Calculated properties

RPBE predicts that MgZnO₂ [P3m1] has an energy relative to the Cm order with 56% unlike pairs of 0.552 meV/atom.